Calculated properties

| Crystal | Space group | Theory | Remark | Energy of mixing from PtSe2 and SnSe2 in the P-3m1 structure [meV/atom] |
|---|---|---|---|---|
| SnPt2Se6 | R-3, no. 148 | PET-OMat-S (machine-learned potential) | doubtful: it includes the strain energy of another functional's geometry | -14.84 |